According to PBEsol, Ge substituting for As in Cu5SnAs in P4/mmm (1 in 4) has a DOS near E_F (about ±0.4 eV) of 0.282 states/eV per atom.
According to PBEsol, the (100) surface of K2HgGeSe4 in I-42m (film thickness 4.0 Å) has a surface energy per unit area of 0.24 J/m^2.